Computed values

- tetragonal Zr₃HfSe₈ (I-42m, No. 121): SevenNet-l3i5 (machine-learned potential) heat of formation -1.09 eV per atom
- hexagonal CdMgAsCl (P-6m2, No. 187): PW91 heat of formation -0.74 eV per atom
- rhombohedral SnSiGeC (R3m, No. 160): LAK (remark: doubtful: it includes the strain energy of another functional's geometry) heat of formation 0.38 eV per atom
- tetragonal ZrSi₂Ge₃ (I-4m2, No. 119): PBEsol heat of formation 0.25 eV per atom
- trigonal TiScN₂ (P3m1, No. 156): PET-OMat-S (machine-learned potential) heat of formation -1.88 eV per atom
- InB3As4 (P-43m): PET-MAD-S 1.6 (machine-learned potential) heat of formation 0.17 eV per atom
- orthorhombic Sc₂YN₃ (Immm, No. 71): PET-MAD-S 1.6+D3(BJ) (machine-learned potential) heat of formation -2.17 eV per atom
- orthorhombic GaScYN₃ (Cmmm, No. 65): PET-OMat-S (machine-learned potential) heat of formation -1.13 eV per atom
- ZrTiPt2Si4 (Pm): PBE heat of formation -0.63 eV per atom
- trigonal ZnPbSSe (P3m1, No. 156): r²SCAN heat of formation -0.63 eV per atom
- Pb3HfSn2O9 (Cmmm): r²SCAN (remark: doubtful: it includes the strain energy of another functional's geometry) heat of formation -2.04 eV per atom
- orthorhombic Fe₂SrGe₂ (Pmmn, No. 59): PBE heat of formation -0.15 eV per atom
- Ga4AlSbAs4 (R3m): PBEsol heat of formation -0.28 eV per atom
- rhombohedral Cu₇AgO₄ (R-3m, No. 166): WC heat of formation -0.36 eV per atom
- tetragonal RhGdC₂ (P4₁, No. 76): PBE+U heat of formation -0.28 eV per atom
- monoclinic zirconium titanate (P2₁, No. 4): PBEsol (remark: doubtful: it includes the strain energy of another functional's geometry) heat of formation -3.29 eV per atom [experimental value: ZrTiO4 (Pbcn): formation enthalpy = -2024.1 kJ/mol (298 K)]
- PtCo3SiGe3 (Pm): LDA (remark: doubtful: it includes the strain energy of another functional's geometry) heat of formation -0.45 eV per atom
- trigonal AlGaN₂ (P3m1, No. 156), P3m1 order with 17% unlike pairs: PBE (remark: doubtful: it includes the strain energy of another functional's geometry) heat of formation -0.95 eV per atom
- orthorhombic InB₂As₃ (Fmm2, No. 42): rVV10 heat of formation 0.45 eV per atom
- tetragonal LaGeGa (I-4m2, No. 119): PBE heat of formation -0.73 eV per atom
- monoclinic HgZnCs₄Cl₈ (Pm, No. 6): r²SCAN heat of formation -1.80 eV per atom
- hexagonal PbV₃ (P6₃/mmc, No. 194): PET-OMat-S (machine-learned potential) heat of formation 0.21 eV per atom
- monoclinic Ga₄Se₃Te₃ (C2, No. 5): PBEsol heat of formation -0.36 eV per atom
- tetragonal FeNiSe₂ (P-4m2, No. 115): LDA (remark: not the ground state; doubtful) heat of formation -0.30 eV per atom
- trigonal Mo₂W₂Se₇Te (P3m1, No. 156): vdW-DF-C09 (remark: doubtful: it includes the strain energy of another functional's geometry) heat of formation -0.51 eV per atom
- monoclinic scandium aluminate (C2/m, No. 12): MACE-MPA-0+D3(BJ) (machine-learned potential) heat of formation -3.42 eV per atom
- monoclinic ScYSi₂O₇ (C2/c, No. 15), C2 order with 33% unlike pairs: PBE (remark: doubtful: it includes the strain energy of another functional's geometry) heat of formation -3.16 eV per atom
- tetragonal GeSb₂Se₄ (I-4m2, No. 119): PET-OMAD-S (machine-learned potential) heat of formation -0.17 eV per atom
- hexagonal OsBC (P-6m2, No. 187): PBE heat of formation 0.82 eV per atom
- hexagonal ZnPbSe₂ (P6₃mc, No. 186): PET-MAD-S 1.6 (machine-learned potential) heat of formation -0.61 eV per atom
- Mg2GaVP4 (I-4): optB88-vdW heat of formation -0.38 eV per atom
- trigonal Hf₅Se₆Te₄ (P3m1, No. 156): PBE (remark: doubtful: it includes the strain energy of another functional's geometry) heat of formation -1.22 eV per atom